Calculated properties

formula & space group & case & functional & remark & result \\
\hline
ordered Hf$_{0.5}$Zr$_{0.5}$SSe & Pm & +2.4% uniaxial strain along [010] & LDA & without LO-TO splitting & highest zone-center phonon frequency 307 cm⁻¹ \\
SnMgO$_{2}$ & P4mm & on the lattice of CdSnO2 & rev-vdW-DF2 & doubtful & mean electron effective mass 0.54 electron masses \\